Computed values

TiTa₃C₂ [P2₁/c, No. 14] was studied in r²SCAN (remark: with spin-orbit coupling), where its signed distance to the hull of all other phases (positive above) equals 32 meV/atom.
Hf2OsZn [P4/mmm] was studied in r²SCAN, where its signed distance to the hull of all other phases (positive above) equals -1 meV/atom and its total density of states (TDOS) at E_F equals 0.13 per eV per atom.